Simulation summary

1. interface of β-(Al₀.₇₅In₀.₂₅)₂O₃ with β-(Al₀.₃₇₅Ga₀.₆₂₅)₂O₃, pseudomorphic on β-Ga₂O₃(010): a dielectric-dependent hybrid with spin–orbit coupling conduction band offset ΔEc (positive if lower in β-(Al0.75In0.25)2O3) -0.0424 eV, calculated band gap of β-(Al0.75In0.25)2O3 6.08 eV, calculated band gap of β-(Al0.375Ga0.625)2O3 5.78 eV
2. In0.8125Ga0.1875As/In0.4375Al0.1875Ga0.375As0.6875Sb0.3125 on InP(001): HSE06 with spin–orbit coupling conduction band offset ΔEc (positive if lower in In₀.₈₁₂₅Ga₀.₁₈₇₅As) 0.476 eV, valence band offset ΔEv (positive if lower in In₀.₄₃₇₅Al₀.₁₈₇₅Ga₀.₃₇₅As₀.₆₈₇₅Sb₀.₃₁₂₅) -0.182 eV, calculated band gap of In₀.₈₁₂₅Ga₀.₁₈₇₅As 0.421 eV, calculated band gap of In₀.₄₃₇₅Al₀.₁₈₇₅Ga₀.₃₇₅As₀.₆₈₇₅Sb₀.₃₁₂₅ 0.715 eV
3. interface of ZnMgSe (Zn content 31.25%) with ZnMgSe (Zn content 12.5%), pseudomorphic on InP(001): HSE06 with spin–orbit coupling conduction band offset ΔEc (positive if lower in Zn₀.₃₁₂₅Mg₀.₆₈₇₅Se) 0.103 eV, valence band offset ΔEv (positive if lower in Zn₀.₁₂₅Mg₀.₈₇₅Se) 0.198 eV, calculated band gap of Zn₀.₃₁₂₅Mg₀.₆₈₇₅Se 2.99 eV, calculated band gap of Zn₀.₁₂₅Mg₀.₈₇₅Se 3.30 eV
4. interface of BaSnO₃ with BaSn₀.₅Ge₀.₅O₃, pseudomorphic on PbHf₀.₂₅Sn₀.₇₅O₃(001): a dielectric-dependent hybrid with spin–orbit coupling (remark: this method failed a lab check: barrier for electrons) conduction band offset ΔEc (positive if lower in BaSnO₃) -1.10 eV
5. interface of AlGaN (Al content 18.75%) with AlGaN (Al content 37.5%), pseudomorphic on Al₀.₁₈₇₅Ga₀.₈₁₂₅N(101̄0): HSE06 with spin–orbit coupling conduction band offset ΔEc (positive if lower in Al₀.₁₈₇₅Ga₀.₈₁₂₅N) 0.182 eV, calculated band gap of Al₀.₁₈₇₅Ga₀.₈₁₂₅N 3.62 eV, calculated band gap of Al₀.₃₇₅Ga₀.₆₂₅N 3.94 eV
6. interface of InGaP (In content 50%) with In₀.₃₇₅Al₀.₃₇₅Ga₀.₂₅As, pseudomorphic on GaAs(001): HSE06 with spin–orbit coupling conduction band offset ΔEc (positive if lower in In₀.₅Ga₀.₅P) -0.141 eV, valence band offset ΔEv (positive if lower in In₀.₃₇₅Al₀.₃₇₅Ga₀.₂₅As) -0.420 eV, calculated band gap of In₀.₅Ga₀.₅P 1.94 eV, calculated band gap of In₀.₃₇₅Al₀.₃₇₅Ga₀.₂₅As 1.38 eV
7. interface of GaAsP (P content 81.25%) with AlGaP (Al content 43.75%), pseudomorphic on Al₀.₄₃₇₅Ga₀.₅₆₂₅P(001): HSE06 with spin–orbit coupling conduction band offset ΔEc (positive if lower in GaAs₀.₁₈₇₅P₀.₈₁₂₅) -0.247 eV, valence band offset ΔEv (positive if lower in Al₀.₄₃₇₅Ga₀.₅₆₂₅P) 0.414 eV, calculated band gap of GaAs₀.₁₈₇₅P₀.₈₁₂₅ 2.07 eV, calculated band gap of Al₀.₄₃₇₅Ga₀.₅₆₂₅P 2.23 eV
8. interface of InGaAs (In content 87.5%) with InAlAs (In content 75%), pseudomorphic on InP(001): HSE06 with spin–orbit coupling conduction band offset ΔEc (positive if lower in In₀.₈₇₅Ga₀.₁₂₅As) 0.340 eV, valence band offset ΔEv (positive if lower in In₀.₇₅Al₀.₂₅As) 0.169 eV, calculated band gap of In₀.₈₇₅Ga₀.₁₂₅As 0.369 eV, calculated band gap of In₀.₇₅Al₀.₂₅As 0.878 eV